Calculated properties

[PBE] ordered Na0.5Li0.5CrO2 in P-1, No. 2, neutral V_{Cr} center, 32 atoms per supercell: mean outward relaxation of the nearest neighbours around the defect = 0.158 Å, largest host-atom relaxation distance = 0.226 Å
[PBE] monoclinic HfO2, neutral V_{O} center (3-fold site), 24 atoms per supercell: mean outward relaxation of the nearest neighbours around the defect = -0.017 Å, largest host-atom relaxation distance = 0.068 Å
[PBEsol] ZrVC2 in P4/mmm, neutral C vacancy (next to 4 V and 2 Zr), under +1.5% of biaxial strain in the (001) plane, 32-atom cell: mean outward relaxation of the nearest neighbours around the defect = 0.175 Å, largest host-atom relaxation distance = 0.268 Å
[PBEsol] GeSi3C3Sn in P3m1, No. 156, neutral V_{Si} center (next to 3 C), 32 atoms per supercell: mean outward relaxation of the nearest neighbours around the defect = 0.046 Å, largest host-atom relaxation distance = 1.960 Å
[PBEsol] ordered Ta0.5Nb0.5Al3 in Cmmm, No. 65, neutral Nb_{Ta} center, biaxially strained by -0.75% in the (010) plane (tetragonal {001}), cell of 32 atoms: mean outward relaxation of the nearest neighbours around the defect = 0.001 Å, largest host-atom relaxation distance = 0.004 Å
[r2SCAN] InAlO3 in R3c, No. 161, neutral V_{O} center, 40 atoms per supercell: mean outward relaxation of the nearest neighbours around the defect = -0.027 Å, largest host-atom relaxation distance = 0.408 Å
[LDA] Cd5HgTe6 in P3m1, No. 156, neutral V_{Te} center (site 1 of 6), 36 atoms per supercell: mean outward relaxation of the nearest neighbours around the defect = -0.207 Å, largest host-atom relaxation distance = 2.095 Å
[PBEsol] dhcp Ag, neutral V_{Ag} center (site 1 of 2), 36 atoms per supercell: mean outward relaxation of the nearest neighbours around the defect = -0.026 Å, largest host-atom relaxation distance = 0.030 Å